{"formula": "Mo Σ3(112) GB + S (interstitial, site 1)", "xc": "LDA (SIESTA, on a learned potential's structure, single-ζ)", "specific resistance [fΩ m²]": 1.241}
{"formula": "Ru (10-14) grain boundary (structure 2) with substitutional S at the loose site", "xc": "LDA (SIESTA, unrelaxed, minimal basis)", "specific resistance [fΩ m²]": 0.4753}
{"formula": "a Σ5(210) grain boundary in Cu with S in hole 1, in a 3-fold cell", "xc": "r2SCAN (our DFT code, on a learned potential's structure)", "specific resistance [fΩ m²]": 0.5009}
{"formula": "co-doped Mo Σ13(320) GB (C_Mo at the open site, S_Mo at the tight site)", "xc": "r2SCAN (our DFT code, on a learned potential's structure)", "specific resistance [fΩ m²]": 1.091}
{"formula": "a Σ3(112) grain boundary in Mo with its roomy atom taken out and its tight atom taken out, in a 4-fold cell", "xc": "r2SCAN (CP2K, on a learned potential's structure)", "specific resistance [fΩ m²]": 0.8681}